Simulation summary

Within GGA-PBEsol, LaIrCoO6 (P312, trigonal) (at 2 GPa) is found to have a spin polarisation near the Fermi level of 8.64 % and a largest spin moment on one atom of 0.764 μB.
B2 MnNi (Pm-3m) was studied in HSE, where its spin polarisation near the Fermi level equals 35.14 %.
OsCl2F6 (R-3, rhombohedral) was studied in LDA, where its spin polarisation near the Fermi level equals 97.77 % and its largest spin moment on one atom equals 1.423 μB.
HfCoPdIn (F-43m, cubic) was studied in LDA (remark: doubtful), where its spin polarisation near the Fermi level equals -9.39 % and its largest spin moment on one atom equals 0.479 μB.
Nb2SnVS8 (Pmm2, orthorhombic) was studied in LDA (remark: doubtful), where its spin polarisation near the Fermi level equals -5.96 %.
Within r²SCAN, NaCrF6 (Fm-3m) is found to have a spin polarisation near the Fermi level of 100 % and a largest spin moment on one atom of 1.137 μB.
Within SCAN, copper thiochromite (P2/m, monoclinic) (remark: doubtful: differences from other cells or methods may come from unequal k-meshes, smearings or other settings) is found to have a spin polarisation near the Fermi level of 68.41 %.
Within rVV10, ordered TaReS1.5Te2.5 (P3m1, trigonal) (remark: doubtful: a missing or small moment may come from starting with too little spin, or none) is found to have a spin polarisation near the Fermi level of 7.14 % and a largest spin moment on one atom of 0.515 μB.
HfVSe2Te2 (P-3m1, trigonal) was studied in rev-vdW-DF2, where its spin polarisation near the Fermi level equals 61.62 % and its largest spin moment on one atom equals 1.393 μB.
Within LDA, Ti5Co4Al (P4/mmm) is found to have a spin polarisation near the Fermi level of -5.19 %.
Within r²SCAN, GaCoF6 (R-3, rhombohedral) (uniaxial strain ∥ [0001]: +0.75%) is found to have a spin polarisation near the Fermi level of -100 %, a largest spin moment on one atom of 3.247 μB, an energy relative to the unstrained cell of 0.220 meV/atom and a uniaxial stress, positive in tension of 0.727 GPa.
Within TASK, Rh4Fe (R-3m, rhombohedral) (at 4 GPa) (remark: doubtful: the run may have ended in a false, metastable or unconverged electronic or spin state) is found to have a spin polarisation near the Fermi level of -12.57 % and a largest spin moment on one atom of 3.213 μB.
Ni2Cu4Al (R3m) (-2.4% biaxial strain in the (0001) plane) was studied in HSE (remark: doubtful), where its spin polarisation near the Fermi level equals -14.83 %.
Mn5Sn2Si (Cmmm, orthorhombic) was studied in BEEF-vdW, where its spin polarisation near the Fermi level equals -44.15 % and its largest spin moment on one atom equals 2.725 μB.
RuAg6Pd2 (Immm, orthorhombic) was studied in GGA-PBEsol, where its spin polarisation near the Fermi level equals -55.25 %.
Within GGA-PBEsol, UPtSb (P6_3/mmc, hexagonal) is found to have a spin polarisation near the Fermi level of 32.43 %, a shear modulus (Hill average) of 33.78 GPa, a Young's modulus (Hill average) of 94.12 GPa, an elastic constant C11 of 188.0 GPa, an elastic constant C12 of 166.0 GPa and an elastic constant C13 of 91.21 GPa.
Within GGA-PBEsol, UCo6Ge6 (P6/mmm, hexagonal) is found to have a spin polarisation near the Fermi level of 29.11 % and a largest spin moment on one atom of 1.544 μB.
Within GGA-PBEsol, Na2ScTiS4 (P2/m, monoclinic) is found to have a spin polarisation near the Fermi level of 42.48 % and a largest spin moment on one atom of 0.520 μB.
FeBiO (R-3m, rhombohedral) was studied in r²SCAN (remark: doubtful), where its spin polarisation near the Fermi level equals -61.19 %.
Within r²SCAN, MgVF6 (P4/mmm) (P4/mmm order with 33% unlike pairs) (remark: doubtful) is found to have a spin polarisation near the Fermi level of 61.57 %.
Within rVV10, TiMoReS6 (P3m1) (remark: doubtful) is found to have a spin polarisation near the Fermi level of 26.73 %.
Within WC, Rb2VBr5 (I4mm, tetragonal) (uniaxial strain ∥ [001]: -1.6%) is found to have a spin polarisation near the Fermi level of 100 % and a largest spin moment on one atom of 1.829 μB.
Within revTPSS, YRu3AlSb (P-6m2, hexagonal) is found to have a spin polarisation near the Fermi level of -4.36 % and a largest spin moment on one atom of 0.246 μB.
Within vdW-DF2, Sr3MnO (Pm-3m, cubic) (remark: doubtful) is found to have a spin polarisation near the Fermi level of -46.71 %.